First-principles data

LDA predicts that the (110) facet of ScNbRuRh (No. 216) (13.4 Å film) (remark: doubtful) has a density of states within about 0.2 eV of the Fermi level of 0.796 states/eV per atom.
r2SCAN gives the (001) facet of LaYBi (No. 139) (8.9 Å film) a density of states within about 0.2 eV of the Fermi level of 0.921 states/eV per atom.
HSE06 predicts that the (110) facet of CaNiIn4 (No. 63) (8.5 Å film) has a density of states within about 0.2 eV of the Fermi level of 0.477 states/eV per atom.
r2SCAN gives the (10-10) surface of LaPdCd (P-62m) (19.8 Å film) a density of states within about 0.2 eV of the Fermi level of 0.723 states/eV per atom.
EV93 predicts that the (311) surface of L12 TiCo3 (Pm-3m) (6.4 Å film) (remark: doubtful) has a density of states within about 0.2 eV of the Fermi level of 1.077 states/eV per atom, a spin polarisation near the Fermi level of -60.90 % and a largest spin moment on one atom of 1.699 μB.
PBEsol gives the (10-10) facet of Ti2Cu3Al (No. 194) (4.3 Å film) a density of states within about 0.2 eV of the Fermi level of 1.048 states/eV per atom, a spin polarisation near the Fermi level of 17.14 % and a largest spin moment on one atom of 0.817 μB.
r2SCAN gives a (010) thin film of WPt3Ni (about 14 Å thick (on the ordered crystal's own axes), with Ir for the outermost Pt) a density of states within about 0.2 eV of the Fermi level of 0.903 states/eV per atom.
r2SCAN predicts that AgCu2 (No. 139) has a density of states within about 0.2 eV of the Fermi level of 0.275 states/eV per atom and a mean Fermi velocity of 10.82 10⁵ m/s.
LDA predicts that Sr2Ir2Sn (No. 15) has a density of states within about 0.2 eV of the Fermi level of 0.296 states/eV per atom.
HSE06 gives Co2Pt2Ni3 (No. 12) a density of states within about 0.2 eV of the Fermi level of 0.329 states/eV per atom, a spin polarisation near the Fermi level of -31.72 % and a largest spin moment on one atom of 2.211 μB.
WC predicts that a (010) thin film of MgTiAu4 (about 9 Å thick ({001} on the underlying tetragonal axes)) has a density of states within about 0.2 eV of the Fermi level of 0.852 states/eV per atom.
HSE06 predicts that the (110) facet of Ca4Au5In (No. 123) (5.0 Å film) (remark: doubtful) has a density of states within about 0.2 eV of the Fermi level of 0.417 states/eV per atom.
PBEsol predicts that the (100) facet of TaB2 (tantalum diboride) (No. 141) (9.5 Å film) has a density of states within about 0.2 eV of the Fermi level of 0.241 states/eV per atom.
PBEsol gives the (001) facet of HfAs (No. 63) (4.4 Å film) a density of states within about 0.2 eV of the Fermi level of 0.569 states/eV per atom.
vdW-DF gives the (101) facet of La4Y4Sc (No. 139) (9.1 Å film) a density of states within about 0.2 eV of the Fermi level of 2.195 states/eV per atom.
WC predicts that AgCuAu2Sn2 (No. 71) has a density of states within about 0.2 eV of the Fermi level of 0.335 states/eV per atom.